Calculations on free-standing GaS monolayer with an Pd adatom with rev-vdW-DF2 (remark: not checked against measurements) yield a neutral-state formation energy with face-centred cubic palladium as the reference phase of 1.90 eV.
Calculations on an O atom (bonded to H and C, and to In of the surface) of intact adsorbed iPrOH on clean InP(110) (surface concentration Γ = 0.68 nm⁻²) with HSE06 ΔSCF on r2SCAN+rVV10 geometries (remark: not checked against measurements) yield a ΔE_B(O 1s) relative to O bonded to H and C in the free 2-propanol molecule of -0.67 eV.
Calculations on near-interface O_C in SiO2/4H-SiC (polar faces) (0.5 Å into the 4H-SiC from interface 1, the Si face, (0001), of 4H-SiC against SiO2, at a site bonded to 4 Si, Fermi level at the VBM of 4H-SiC, against O2 molecules and graphite) with DFT (r2SCAN) (remark: one site in one model; not checked against measurements) yield an E_f (q = +2) of -3.33 eV and an E_f (q = 0) of -0.64 eV.
Calculations on the fourth transition state in the aqueous cleavage of the Ge-O bond of Ge(OH)3-OH by water (3 further explicit waters, in pure water, associative path; at this point: Ge-O breaks) with B3LYP-D4/C-PCM yield a Ge–O_LG distance (LG: leaving group) of 2.480 Å and a magnitude of the imaginary vibrational frequency of 30 cm⁻¹.
With hybrid DFT (HSE06), we obtain for a Cr_La center in hexagonal La2O3 (charge -1, spin 2, about C1 symmetry, nucleus: La with 7 O at 2.34 to 2.80 Å, 4.03 Å from the atom with the most spin) a spin-up minus spin-down electron count in the atom's Voronoi cell of 0.004 electrons, a d contribution to the site's PAW-sphere spin magnetisation of 0.003 electrons and a N_f↑ − N_f↓ in the atom's PAW sphere of 0.001 electrons.
With hybrid DFT (HSE06), we obtain for Al_Si–Cl_C in 4H-SiC (lowest formation energy configuration for each q) (remark: not checked against measurements) a relaxation volume in charge state 0 of 14.5 Å3, a slope of the defect formation energy versus biaxial strain in the (001) plane (tensile positive) for charge state 0 of -448 meV/%, a dE_f/dε for uniaxial stress ∥ [100] (ε > 0 in tension, q = 0, min. over orientations) of -192 meV/% and a strain derivative of the defect formation energy for uniaxial stress along [100] (tensile strain positive), charge state 0, maximum over defect orientations of -148 meV/%.
Calculations on an O atom (bonded to 1 In and 2 Ga at 1.82 to 2.04 Å) in amorphous indium gallium oxide with an atomic In:Ga ratio of 1:5 (undefected host, quenched structure no. 3) with HSE06 on r2SCAN geometries (remark: such values missed their lab check; a learned potential made the glass) yield a ¹⁷O C_Q of 4.89 MHz.
With TASK, we obtain for interstitial O atom in the vicinity of the a-HfO2/a-InGaZn4O7 interface (depth 0.1 Å in amorphous InGaZn4O7 measured from interface 2, 2 O bonds in the +2 charge state, 1 Ga + 1 Hf + 1 Zn bonds in the -2 charge state) (remark: one site in one model; a metastable level in HSE06; the glass itself may hold the carrier; not converged with the cell's size; the same calculation in HSE06 missed its lab check) a +1/-2 trap level above the valence band edge of amorphous InGaZn4O7 of 0.80 eV and a -1/-2 trap level above the valence band edge of amorphous InGaZn4O7 of 0.20 eV.
Calculations on Ir on Zn's site in wurtzite ZnO (space group P63mc) (charge 0, spin 3/2, about C3v symmetry, nucleus: Ir with 4 O at 2.13 to 2.15 Å, part of the defect and with the most spin) with DD-PBE0 on HSE06 geometries (remark: transition-metal guests' couplings missed their lab check; much of the isotropic part may be the PAW potential's error; the PAW potential made test molecules' isotropic parts too large; the orbital term is left out, and may be large; the isotropic part lacks core polarization) yield a Fermi contact hyperfine coupling of ¹⁹³Ir of -100 MHz.
Calculations on Zn_i in amorphous Ru70Ta30 (inserted into the largest voids, then relaxed, average over sites) with DFT (r2SCAN) (remark: a learned potential made the glass) yield a Bader charge of Zn at the saddle point of the lowest-barrier hop of 0.05 e, a V_B(Zn) at the TS of the lowest-E_a hop of 12.0 Å3, an atomic magnetic moment of Zn at the saddle of the minimum-barrier hop of 0 Bohr magnetons and a minimum Zn–neighbour separation at the saddle point of the most facile hop of 2.43 Å.
Calculations on a La_Hf center in ferroelectric orthorhombic HfO2 (charge +2, spin 3/2, about C1 symmetry, nucleus: O with 3 Hf at 2.08 to 2.30 Å and 1 O at 2.26 Å, 2.79 Å from the atom with the most spin) with hybrid DFT (HSE06) (remark: a lower, rearranged state exists; the ground state is unsure; the defect's images may have set the spin's place; the electron may be partly the host's own) yield a smallest-magnitude principal value of the ¹⁷O hyperfine tensor of 7.88 MHz, a ¹⁷O HFC principal value A_ii (second largest in magnitude) of 8.54 MHz, a principal component of A(¹⁷O) with the largest absolute value of -70.1 MHz and a core-polarisation term of the isotropic ¹⁷O HFCC of 22.4 MHz.
Calculations on an interstitial N2 molecule in amorphous In2O3 with HSE06 (relaxed in HSE06) (remark: a learned potential made the glass; not checked against measurements; a lower hop is often missed; one hop doesn't show how mobile it is; the sites that gave a value needn't be typical) yield a scatter (one standard deviation) among sites beside voids of the barrier for the easiest single jump of N2 to another position in charge state 0 of 0.56 eV.
With PBE0-D3(BJ)//ωB97X-D3(BJ), we obtain for the homogeneous gas-phase protolytic reaction between WOCl4 and PH3 producing WO(PH2)Cl3 and HCl (remark: the same calculation in ωB97M-V missed its lab check on activation energies) a 298 K activation enthalpy for the singlet channel measured from the separated-reactant asymptote of 52.1 kJ mol⁻¹.
Calculations on an Os_Si center in TiSi (titanium silicide) (space group Pnma) with optB86b-vdW on r2SCAN geometries (remark: not checked against measurements) yield a dissolution energy of Os with elemental bulk Os and Si as reference states of 1.76 eV.
With rev-vdW-DF2, we obtain for *HN(CH3)2 → *N(CH3)2 + *H on the Co/Si-terminated CoSi2(110) facet (remark: not checked against measurements) a ΔE_rxn (species adsorbed separately) of -0.24 eV.
With hybrid DFT (HSE06), we obtain for a Pt_Al center in AlN (aluminum nitride) (charge -1, spin 1, about Cs symmetry, nucleus: Al with 4 N at 1.85 to 1.90 Å, 3.1 Å from the atom with the most spin, mean of 2 alike) (remark: the isotropic part lacks core polarization) a ²⁷Al principal hyperfine constant A_ii (smallest in magnitude) of -3.90 MHz, a principal ²⁷Al hyperfine coupling of second-largest magnitude of -4.58 MHz and an aluminum-27 A-tensor principal value with the largest magnitude of -5.28 MHz.
Calculations on an Ag_Ga center in GaN (gallium nitride) (charge -1, spin 1/2, about C3v symmetry, nucleus: Ag with 4 N at 2.14 to 2.20 Å, part of the defect, 2.14 Å from the atom with the most spin) with PBEsol on HSE06 geometries (remark: transition-metal guests' couplings missed their lab check; the orbital term is left out, and may be large) yield an isotropic component of the silver-107 hyperfine tensor of 36.6 MHz and an anisotropic ¹⁰⁷Ag hyperfine constant b (A_∥ = a + 2b) of -24.7 MHz.
With rev-vdW-DF2, we obtain for the band of the antisymmetric deformation of CH3 bonded to Si (6 modes per cell) at the reacting site after the step N-H* + SiMe3(NMe2) → N-SiMe3* + HNMe2 on β-Si3N4(10-10) with 4.5 NH2 and 4.5 NH per nm² (1.3 nm² cell) (remark: not checked against measurements; the product may have lower forms) an IR intensity per cell from the dynamic dipole normal to the surface of 5.5 km/mol.
Calculations on a lattice Al atom given an initial recoil energy in AlSb (aluminum antimonide) (space group F-43m) (PKA bonded to 4 Sb, 144-atom supercell, 0 K, recoil along [0.27 -0.77 1], 48° from the direction to a bonded neighbor, impact parameter 1.1 Å relative to the Al atom 4.2 Å ahead) with r2SCAN molecular dynamics (remark: not checked against measurements) yield a minimum recoil energy to leave any persistent lattice defect of 9.52 eV and a threshold displacement energy for Frenkel pair formation (not necessarily involving the struck atom) of 9.52 eV.
Calculations on the gas-phase reaction MoCl4(NMe2) → MoCl4 + NMe2 with a collision-limit estimate on PBE0-D3(BJ) (remark: not checked against measurements) yield a log10 k_∞ (s⁻¹), upper bound, 200 °C of 0.6.
With r2SCAN+rVV10//rev-vdW-DF2, we obtain for Al[N(CH3)2]3 adsorbate on RuAl(110) with mixed Al/Ru termination (remark: the same calculation in rev-vdW-DF2 missed its lab check on binding energies; the slab's lower magnetic state isn't used) a ΔG_ads (harmonic approximation, 200 °C, 10 Pa) of -1.76 eV, a ΔG_ads (harmonic approximation, 300 °C, 10 Pa) of -1.42 eV and a ΔG_ads (harmonic approximation, 400 °C, 10 Pa) of -1.09 eV.
With DFT (r2SCAN), we obtain for I bound to the Ta vacancy in TaC (tantalum carbide) (space group Fm-3m) (I adjacent to 6 C, relative to the defect-free crystal and gas-phase I2, pure Ta as reservoir for the removed Ta) (remark: not checked against measurements) a solution energy without ZPE correction of 10.33 eV and a zero-point-corrected energy of solution ΔE_sol of 10.36 eV.
Calculations on an O atom (of a hydroxyl; neighbours Zn at 2.02 Å (which has 4 O), Zn at 2.09 Å (4 O), In at 2.33 Å (6 O); H at 0.967 Å; 0.97 Å from the defect) at interstitial H (charge +1; as a hydroxyl; nearest metals Zn at 2.4 Å, Zn at 2.5 Å, Zn at 2.5 Å, In at 2.8 Å and Zn at 2.9 Å) in amorphous indium zinc oxide with an atomic In:Zn ratio of 2:1 with LAK on r2SCAN geometries (remark: such values missed their lab check; a learned potential made the glass) yield a ¹⁷O C_Q of -7.60 MHz and an EFG asymmetry parameter η of 0.15.
Calculations on a Ni_Al center in Ir-Al compound IrAl (space group Pm-3m) with DFT (r2SCAN) yield a net Bader charge of nickel of 0.29 e, an atomic magnetic moment of nickel of 0.76 Bohr magnetons, a trace of the relaxation volume tensor of -2.1 Å3, a shortest Ni-Ir interatomic distance of 2.61 Å and a shortest Ni-Al interatomic distance of 2.95 Å.
With DFT (r2SCAN), we obtain for a Ga atom (bonded to 4 O; 2.75 Å from the defect) at interstitial H (charge +1; as a hydroxyl; nearest metals Ga at 2.5 Å, Ga at 2.6 Å, Ga at 2.7 Å, Zn at 2.9 Å and Ga at 2.9 Å) in amorphous Ga-Zn oxide (Ga:Zn = 2:1) (remark: not checked against measurements; a learned potential made the glass; includes a lasting rearrangement of the glass; without the cell's charged background, about 0.2 eV higher per unit of positive charge; with the core hole its sign may differ) a Ga 1s XPS binding energy shift (initial-state approximation) referenced to the mean of all Ga sites in the defect-free film of -0.06 eV and an initial-state chemical shift of the Ga 1s XPS binding energy from the same atom's defect-free value of 0.13 eV.
Calculations on the reaction CHC(O)CHCC* + O* → CCCHC(C)O* + OH* on Rh(100) with RPBE//rev-vdW-DF2 yield a ΔE‡ from the separately adsorbed reactants of 0.65 eV.
With rev-vdW-DF2, we obtain for SiCl4* on Si-terminated PtSi(011) (b < a < c) at a preadsorbed Pt coverage of 10.1 nm⁻² (1.58 nm² surface supercell) (remark: this method missed its lab check on clean surfaces; it binds differently on the clean surface) a change in E_ads with respect to the pristine surface (positive = less strongly bound) of -0.22 eV.
Calculations on the 1st TS for Si-O cleavage with HF2⁻(aq) as the etching species and the Si(OSiH3)F2-OSiH3 cluster standing in for SiO2 (4 further explicit waters, etchant at 1 mol/L, associative path; at this point: Si-F forms) with ωB97M-V/SMD//B3LYP-D4 yield a WBI(Si–O_leaving) of 0.75, an IAO net charge q(Si) of the central atom of 2.03 e, an IAO charge on the leaving O of -1.01 e and a Si-F Wiberg bond order (forming bond) of 0.16.
Calculations on an adsorbed Cu monomer at a type-B step (triangular microfacet) on Pd(111) with transition-state theory on PBEsol (remark: the same calculation in r2SCAN+rVV10 missed its lab check on barriers; the program warned about an electronic state) yield a hop frequency per pathway along the bottom of the step at 25 °C of 1.4e+06 s⁻¹, a hop frequency per pathway along the bottom of the step at 100 °C of 2.5e+07 s⁻¹, a hop frequency per pathway along the bottom of the step at 250 °C of 6.7e+08 s⁻¹ and a hop frequency per pathway along the bottom of the step at 400 °C of 4.1e+09 s⁻¹.
Calculations on the reaction Si-O + H2S → Si-SH + H-O of one molecule with one Si-O bond in OSG (SiCOH) with a Si-CH2-Si to Si-O-Si ratio of 1:3 (Si32C16O48H32 cell) (average of 3 typical bonds) with r2SCAN on r2SCAN+rVV10 geometries (remark: barely checked against measurements; the glass is a bond-switching model; probably about 0.2 eV too low, to judge by coupled cluster on molecules; at some sites the attacked bond doesn't fully break) yield a ΔE‡ (relative to the separated gas molecule and glass) of 2.57 eV and an E_a (from the molecule's lowest state next to the bond) of 2.52 eV.
With G₀W₀@r2SCAN + r2SCAN relaxation energies, we obtain for Ni on Nb's site in B-Nb2O5 (space group C2/c) (remark: less sure for a partly filled d or f shell; a charge may not be stable; the host's gap is unsure; a doubtful quasiparticle; not converged with the cell's size; not checked against measurements) a trap level E_t − E_v (2+/+) of 1.18 eV.
With ωB97M-V/SMD//B3LYP-D4, we obtain for H3PO4 etching of the B–N bond of B(NH2)(OH)–NHB(NH2)2 in water, a cluster representation of boron nitride (3 added explicit waters, c(etchant) = 1 mol/L, associative path instead of the lowest path located) (remark: this method missed its lab check) a maximum Gibbs energy rise from the reactants or any minimum to a later transition state at 25 °C of 48.6 kJ mol⁻¹.